Computed values

With GGA-PBEsol, we obtain for copper indium gallium oxide (Cu3In2GaO6) [C2/m, No. 12] a G_VRH of 44.09 GPa, a Hill Young's modulus EH of 120.0 GPa, a maximum phonon frequency at Γ (simulation cell) of 672.7 1/cm, a mixing enthalpy with respect to R-3m CuGaO2 and R-3m CuInO2 of 13.31 meV atom⁻¹, a νH of 0.361 and a polycrystalline longitudinal sound velocity of 5.643 km s⁻¹.